DFT results

Crystal	Case	Theory	Remark	Result
α-AlF₃	interstitial iron	HSE06	the guest may have taken a host atom's site; this charge state isn't settled	nearest-neighbor Fe-F distance (charge state +3) 1.84 Å; nearest-neighbor Fe-F distance (charge state -1) 1.96 Å; nearest-neighbor Fe-F distance (charge state -3) 2.09 Å
rutile MgF₂	iron replacing magnesium	DD-RSH-CAM	-	nearest-neighbor Fe-F distance (charge state -1) 2.15 Å; magnitude of the Fe displacement from its lattice site for defect charge -1 0.00 Å